Calculated properties

| Formula | Symmetry | Case | Method | Remark | Result |
|---|---|---|---|---|---|
| wurtzite gallium nitride | P6_3mc | complex formed by Mn replacing Ga and Cd replacing Ga, global-minimum configuration found for each charge state | DFT (r2SCAN) | not checked against measurements | lowest eigenvalue of the elastic dipole tensor in charge state +1, with the Fermi level at the VBM (positive for lattice expansion) 6.7 eV; intermediate principal value of the elastic dipole tensor (positive = expansive) for charge state +1, Fermi level at the VBM 9.5 eV; maximum principal elastic dipole, charge +1, EF − E_VBM = 0 (positive for expansion) 9.5 eV |
| OH⁻-mediated Si–O bond scission in the SiO2 model cluster SiF3-OSi(OH)3 in water | - | associative pathway, 6 additional explicit waters, etchant concentration 1 mol/L | ωB97M-V/SMD//B3LYP-D4 | this method missed its lab check | largest free energy barrier at 25 °C measured from the reactants or any preceding minimum 57.0 kJ mol⁻¹; log10(k_Eyring/s⁻¹) per bond at 25 °C with 1 mol/L etchant 2.8 |
| the reaction Ni(iPr-amd)2* → Ni(iPr-amd)* + iPr-amd* on Al/Ni-terminated NiAl(110) precovered with 3.0 C2H5 per nm² | - | 1.64 nm² cell, iPr-amd: N,N'-diisopropylacetamidinate | harmonic transition-state theory on rev-vdW-DF2 | this method missed its lab check on clean surfaces' barriers; the surface itself rearranges; any barrier to entering the layer is left out; DFT didn't follow the whole path; may be too fast, as any rise to the separated fragments isn't counted | common logarithm of the reaction probability per surface collision from the gas phase at 300 °C, layer blocking not included -2.1 |
| amorphous form of Ga2O3 | - | O atom (bonded to 3 Ga at 1.82 to 1.99 Å) (the higher in coupling of 2 such), no defects, quench #8 | LAK on r2SCAN geometries | such values missed their lab check; a learned potential made the glass | ¹⁷O quadrupolar coupling constant C_Q 5.34 MHz |
| α-quartz SiO2 | P3221 | As on Si's site next to S on O's site, in its lowest form at each charge | DFT (r2SCAN) | the supercell may bias an open shell's anisotropy; not checked against measurements | lowest principal elastic dipole moment at charge 0 (positive sign: defect expands the lattice) 2.8 eV; intermediate principal elastic dipole component, charge 0 (sign convention: positive = expansive) 7.1 eV; highest principal component of the elastic dipole tensor, P_max (charge state 0, positive for expansion of the host) 11.2 eV |
| B4 zinc oxide | - | complex formed by the O vacancy and Si replacing Zn, M_tot = 1 μ_B at q = +3, M_tot = 0 μ_B at q = +2 | DFT (r2SCAN) | one charge is never the lowest (negative U); the pair isn't bound at some charges | ΔQ (+3/+2) 4.64 amu^½ Å; largest atom displacement on changing charge state, +3/+2 0.31 Å |
| Y_Ti in a-Ti35Al15N50 | - | mean of the per-site values | DFT (r2SCAN) | not checked against measurements; a learned potential made the glass | energy of substitution with Y and Ti chemical potentials taken from the bulk elements 0.07 eV |
| platinum dialuminide | Fm-3m | fluorite-type structure, at 2 GPa hydrostatic tension, shear on (001) along [110] with other stresses relaxed, stress and strain relative to the dilated state | DFT-PBEsol | not checked against measurements; in r2SCAN an instability sets in before the peak; the crystal gives way abruptly | ideal shear strength (ISS) taken as the first peak in true stress 11.1 GPa; engineering shear strain γm corresponding to the stress maximum 35.9 % |